PBEsol run on MgCdZnO3 (Cm, monoclinic), V_Mg^0, (11-20) biaxial strain ε = +1%, 24-atom cell, relative to the pure elements finished: formation energy E_f = 7.46 eV
PBEsol run on W4MoN5 (P-6m2), neutral N vacancy (site 3 of 3), 40-atom cell, from the pure elements finished: formation energy E_f = -0.05 eV
PBE run on germanium nitride (I-43d, cubic), V_N^0, 28-atom host supercell, Ge-rich regime finished: formation energy E_f = 2.34 eV
rev-vdW-DF2 run on TiMoS3Se (P3m1), neutral Mo-on-Se antisite (next to 3 Mo), 36-atom cell, from the pure elements finished: formation energy E_f = 3.59 eV